Calculated properties

1. fcc Pt(111) on orthorhombic LiC(101): r2SCAN+rVV10 minimum interfacial distance 1.92 Å, interface dipole barrier 2.80 eV
2. L12 ThRh3(110) on orthorhombic P(010): r2SCAN+rVV10 minimum interfacial distance 2.16 Å, interface dipole barrier -0.212 eV